Computed values

Crystal & Symmetry & System & Functional & Remark & Result & experimental value \\
\hline
R8 silicon & - & - & PET-MAD-S 1.6 (machine-learned potential) & - & bulk modulus 81 GPa & bulk modulus = 108 GPa (Si-XII (r8), pressure derivative fixed at 5, compression) \\
Fe3Si & Pm-3m & - & DFT (PBEsol) & without LO-TO splitting & top optical phonon 353 cm-1 & - \\
rhombohedral Ge7C & R3 & - & GFN1-xTB (tight binding) & without LO-TO splitting & top optical phonon 482 cm-1 & - \\
yttrium iodide & - & two-dimensional structure, in the unit cell of BiI3 & DFT (PBE) & - & mean distance to the nearest neighbour 3.053 Å; height between the outermost atoms 3.515 Å; mean distance from the Y site to its 6 nearest neighbours 3.053 Å & - \\
InSn3 & Fm-3m & +0.8% uniaxial strain along [111] & DFT (PBEsol) & - & volume 26.4 Å³/atom & - \\
orthorhombic Cd2SSe & I2_12_12_1 & -1% (001) biaxial strain & r2SCAN meta-GGA & - & theoretical band gap 1.25 eV & - \\
TeMoO6 & P4/mmm & - & PET-OMat-S (machine-learned potential) & - & bulk modulus 179 GPa & - \\
rhombohedral bismuth & R-3m & ε = +3% along [1-100], all other strain components zero & AM05 & - & theoretical band gap 0.00 eV & unstrained Bi (R-3m): smallest direct gap = 0.01 eV (0 K, L-point gap of a semimetal, indirect band overlap) \\
tetragonal Ge2CO2 & I-4m2 & - & PBE+D3(BJ) & - & elastic constant C33 40.62 GPa; elastic constant C44 19.23 GPa; Poisson's ratio (Hill average) 0.224 & - \\
orthorhombic TaSiCSn & Pmm2 & P = 7.5 GPa & DFT (PBE) & - & density of states within about 0.2 eV of the Fermi level 0.526 states/eV per atom; mean Fermi velocity 3.969 10⁵ m/s & - \\
orthorhombic CaHfAsBr & Pmm2 & - & DFT (PBEsol) & - & energy of formation -0.79 eV/atom & - \\
rhombohedral CaMgPI & R3m & - & PBE0@PBE & - & theoretical band gap 3.38 eV & - \\